Computed values

Compound  Space group  Case  Functional  Remark  Result
amorphous In-Ga-Zn-O (In:Ga:Zn = 3:2:1)  -  O atom (bonded to 2 In and 1 Ga; 3.34 Å from the defect) at interstitial H (charge -1; as a hydroxyl; nearest metals Zn at 2.3 Å, Ga at 2.5 Å, In at 2.7 Å, In at 2.7 Å and In at 2.7 Å)  r2SCAN  such values missed their lab check; a learned potential made the glass; it may ionize in a larger cell; metals trap two of the electrons, and in HSE06 such forms are almost never as stable as charge +1; includes a lasting rearrangement of the glass  ¹⁷O NMR quadrupolar coupling parameter C_Q 5.38 MHz; quadrupolar asymmetry 0.60
Mo  Im-3m  free-standing (111) slab, 0.73 nm thick,, 8 atomic layers thick, top surface covered by an ordered nitrogen overlayer at 5.8 atoms nm⁻², T = 300 K, current ∥ [1-21]  r2SCAN  not checked against measurements  conductance per unit width in the ballistic limit 3.95 G₀/nm; G_ballistic/A 0.420 ×10¹⁵ S/m²; area-normalized ballistic conductance relative to bulk 0.352; fraction of bulk conductivity at the same constant scattering time 0.119; ballistic conductance normalised by that of the bare film for the same transport direction 0.544
BO* → B* + O* step on Si-terminated RhSi(011), a MnP-type structure indexed with b < a < c  -  -  r2SCAN+rVV10//rev-vdW-DF2  the same calculation in rev-vdW-DF2 missed its lab check  reaction barrier measured from the adsorbed reactant 2.79 eV
wurtzite AlN  P63mc  interstitial C, net spin 1 μB at charge -1 and 0 μB at charge -2, in a metastable form at charge -1  HISS  this method missed its lab check  (−1/−2) charge transition level above the VBM 4.83 eV; (−1/−2) charge transition level below the CBM 1.78 eV
Co at the coincidence interface of Ru(0001) with TiN(001)  -  one solute atom per 1.01 nm², matched at 16:11 surface cells, rotated by 4.3°, TiN strained by 3.1% and -0.2%  r2SCAN  this method missed its lab check; an idealized interface, with no sites tried inside the TiN  Rice-Wang change in work of separation per solute atom, solute on the TiN fracture surface (negative if embrittling) 2.84 eV; change in Griffith work of interfacial separation due to the solute, per unit area, solute on the TiN free surface after cleavage 0.45 J/m2
dimerized (100) surface of Si0.5Ge0.5 with (2×1) periodicity and one hydrogen atom adsorbed on each dimer atom  -  surface Si atom (bonded to 3 Ge, and to O of the adsorbate; level with the adsorbate-free surface's top heavy atom) beside reacted acetone (turned into C3H7O (with H from the slab, on Si)), coverage 0.82 × 10¹⁴ cm⁻²  r2SCAN+rVV10  one random arrangement of the alloy; other products may be lower  smallest bond length d(Si–Ge) 2.39 Å; Si-Ge bond length (max) 2.44 Å; r(Si_surf–O_ads) 1.65 Å
hydroxylated α-quartz SiO2(0001) (9.7 geminal silanols/nm²)  -  etch step (*O)2Si(OH)2 + H3PO4(g) → (*O)Si(OH)2(OPO(OH)2) + *OH (H3PO4 breaking the Si-O back bond), computational cell spanning 1.44 nm² in the surface plane  r2SCAN+rVV10  -  vacuum-aligned HOMO level of the starting slab -8.38 eV; vacuum-referenced lowest unoccupied eigenvalue of the slab prior to the step -1.92 eV; change in surface-normal dipole per cell at the TS vs. the pre-reaction surface (outward positive) 0.53 e Å
diffusion of the pair of substitutional S and a vacancy on Si sites along the (114)[1-10] symmetric tilt grain boundary in C11b WSi2  -  -  RPBE  not checked against measurements  migration barrier E_m, [1-10] direction 1.77 eV; migration barrier E_m, [22-1] direction 3.30 eV; lowest activation energy for migration along the boundary minus that in the bulk 0.60 eV; migration barrier in the easiest direction minus the bulk's, plus the segregation energy -1.93 eV
wurtzite AlN in which Be replaces 6.25% of the cations and 2.08% of the N sites are left vacant for charge compensation  -  single-domain, fully relaxed Al45Be3N47 supercell, one special quasi-random structure  HSE06  the same calculation in r2SCAN+rVV10 missed its lab check  d33 piezoelectric coefficient 5.7 pm/V; d31 piezoelectric coefficient -2.2 pm/V; d15 piezoelectric coefficient -2.4 pm/V; d33,f of a substrate-clamped film along the c axis 4.34 pm/V
CaSi2  R-3m  off-center substitutional O at the Si site, Si 6c site with nearest-neighbor Si at 2.43 Å  RPBE  not checked against measurements  defect formation energy relative to the lowest-energy O site at the Ca-rich limit where a native defect becomes spontaneous 1.86 eV; defect formation energy relative to the lowest-energy O site at the Si-rich limit where a native defect becomes spontaneous 2.99 eV; relative formation energy of O (most stable site = 0) at chemical potentials midway between the two limits 2.43 eV
am-InGaZnO4  -  O atom (bonded to 2 In and 2 Ga; 2.96 Å from the defect) at an O vacancy holding two H (charge 0; as two H on metals; the missing O was bonded to 2 In and 1 Zn; nearest metals In at 2.0 Å, In at 2.4 Å, Zn at 3.2 Å, Ga at 3.3 Å and Ga at 3.6 Å)  LAK on r2SCAN geometries  such values missed their lab check; a learned potential made the glass  ¹⁷O NMR quadrupolar coupling parameter C_Q -1.44 MHz
gas-phase dissociative ionization e⁻ + Hf(tBu)Cl3 → Hf(tBu)Cl2 + Cl⁺ + 2 e⁻  -  -  PBE0-D3(BJ)//ωB97X-D3(BJ)  not checked against measurements  thermochemical reaction threshold ΔE(0 K) 18.31 eV
hydroxylated monoclinic HfO2(-111), with 2.3 terminal OH and 2.3 bridging OH per nm²  -  surface O atom (bonded to Hf, and to Si of the adsorbate; accepting an H bond from O; level with the adsorbate-free surface's top heavy atom) beside the adsorbed product of the step O-H* + Si(nPr)(OMe)3 → O-Si(nPr)(OMe)2* + MeOH, coverage 0.76 per nm²  r2SCAN ΔSCF on r2SCAN+rVV10 geometries  its lab check passed, but had no case like this; the product may have lower forms  O 1s BE (vs. E_vac of the adsorbate-free surface, one-point calibration to experiment) 535.09 eV; XPS chemical shift of O 1s from the substrate component -0.11 eV; initial-state contribution to the O 1s core-level shift relative to the substrate peak -0.68 eV; final-state (screening) contribution to the O 1s binding energy shift from the substrate line 0.57 eV
Ta2N  P-3m1  randomly placed Cu atoms on Ta sites, 3.0 per 100 lattice sites, or 5% of the Ta sites  PBEsol  -  typical nearest-neighbor distance d(Cu–Cu) 3.77 Å; typical interatomic distance from copper to the closest nitrogen atom 2.45 Å; typical interatomic distance from copper to the closest tantalum atom 2.63 Å; typical nearest-neighbor distance d(N–N) 3.04 Å; typical interatomic distance from nitrogen to the closest tantalum atom 2.15 Å; typical nearest-neighbor distance d(Ta–Ta) 2.94 Å
amorphous In-Ga-Zn-O (In:Ga:Zn = 4:2:3)  -  O atom (bonded to 2 In, 1 Ga and 1 Zn; 3.62 Å from the defect) at interstitial H (charge +1; as a hydroxyl; nearest metals Ga at 2.3 Å, Zn at 2.4 Å, Ga at 2.8 Å, In at 3.1 Å and Zn at 3.2 Å)  r2SCAN  not checked against measurements; a learned potential made the glass; without the cell's charged background, about 0.2 eV higher per unit of positive charge; with the core hole its sign may differ  initial-state contribution to the O 1s binding energy shift from the average over O atoms in the defect-free film 0.25 eV; initial-state O 1s core-level binding energy shift relative to the same atom in the defect-free structure 0.07 eV
RuAl  Pm-3m  Zr on Ru's site  r2SCAN  -  point-defect relaxation volume from a 216-site supercell calculation 11.1 Å3; distance from the point-defect atom to the closest aluminum atom 2.80 Å; Bader charge on the Zr point-defect atom 1.31 e